formula & symmetry & case & theory & remark & result \\
\hline
PtCl2(CO)2 adsorbed on Si-terminated PtSi(011) (axes b < a < c) precovered with 17.7 Pt per nm² & - & 1.58 nm² cell & RPBE//rev-vdW-DF2 & the same calculation in rev-vdW-DF2 missed its lab check on clean surfaces; the surface itself rearranges; an adsorbed state may be short-lived & E$_{ads}$ (negative if bound) -1.17 eV \\
gas-phase ligand exchange MoH2Cp2 + Al(N(CH3)2)3 → MoH(N(CH3)2)Cp2 + AlH(N(CH3)2)2 & - & - & ωB97M-V//ωB97X-D3(BJ) & not checked against measurements; the saddle lies below the separated products & H(TS) − H(separated reactants) at 298 K on the singlet (S = 0) surface 100.2 kJ/mol \\
amorphous Ga-Zn oxide (Ga:Zn = 1:2) & - & O atom (bonded to 2 Ga and 1 Zn at 1.84 to 1.95 Å), defect-free, quenched sample 7 & r²SCAN with semicore states & such values missed their lab check; a learned potential made the glass & electric quadrupole coupling constant C_Q of the O-17 nucleus 4.53 MHz \\
wurtzite AlN & P63mc & B on Al's site next to a vacancy of N, charge +2, spin 1/2, about Cs symmetry, nucleus: Al with 4 N at 1.88 to 1.91 Å, 3.0 Å from the atom with the most spin, mean of 2 alike & DD-PBE0 on HSE06 geometries & - & net unpaired spin inside the atomic Voronoi polyhedron 0.005 electrons \\
monoclinic gallia & - & Ca$_{Ga}$-Ga$_{i}$ complex, charge 0, on the Ga site with 6 O at 1.94 to 2.07 Å & r2SCAN & such values missed their lab check & initial-state O 1s core-level binding energy shift relative to the pristine crystal for an atom 1.1 Å from the defect center 0.39 eV; initial-state O 1s core-level binding energy shift relative to the pristine crystal for an atom 1.9 Å from the defect center -0.07 eV; initial-state O 1s core-level binding energy shift relative to the pristine crystal for an atom 2.6 Å from the defect center -0.57 eV; initial-state O 1s core-level binding energy shift relative to the pristine crystal for an atom 2.7 Å from the defect center -1.06 eV; initial-state O 1s core-level binding energy shift relative to the pristine crystal for an atom 3.0 Å from the defect center 0.04 eV; initial-state O 1s core-level binding energy shift relative to the pristine crystal for an atom 3.1 Å from the defect center -0.26 eV \\
isolated slab with 6 metal-atom layers built from bulk ferroelectric Pca21 HfO$_{2}$ in the (100) orientation & - & polar axis c, 1×2 cell, bare, doped with 2 Nd for Hf and 1 O vacancy per 51 Å² cell, dopants in the middle layers & r²SCAN+rVV10 & not checked against measurements; the doped film is only metastable; the k-mesh can miss a band edge; 4f levels left out & ionization energy of the surface with the higher vacuum level 7.67 eV; ionisation potential referenced to the lower of the two faces' vacuum levels 6.90 eV; EA (higher-vacuum-level surface) 4.41 eV; electron affinity of the surface with the lower vacuum level 3.65 eV; calculated VBM–CBM gap (counting any surface states) 3.25 eV \\
osmium monosilicide & No. 221 & unsupported (100) film with a thickness of 1.91 nm, made, 13 atomic layers, both faces Si-terminated, 300 K, current along [011] & RPBE on rescaled r²SCAN geometries & not checked against measurements; functionals differ widely on its moments & ballistic Landauer conductance per unit width at μ − E$_{F}$ = -0.2 eV 15.7 G₀/nm; ballistic Landauer conductance per unit width at μ − E$_{F}$ = -0.1 eV 15.5 G₀/nm; ballistic Landauer conductance per unit width at μ − E$_{F}$ = +0.1 eV 12.5 G₀/nm; ballistic Landauer conductance per unit width at μ − E$_{F}$ = +0.2 eV 11.0 G₀/nm \\
vacancy of O at the head-to-tail 90° domain wall on (011) in polar orthorhombic (Pca21) HfO2 & - & a twin that exchanges b and c, by the operation (a,c,b), charge 0, defect at (0.25, 0.75, 0.25) of the non-polar parent's cell, O site 3-fold in one domain and 4-fold in the other, one defect per 74 Å² of wall, wall moving with oxygen staying in its cation tetrahedron & HSE06 on r²SCAN+rVV10 geometries & not checked against measurements & pristine-wall migration barrier for the same area of wall 0.060 eV \\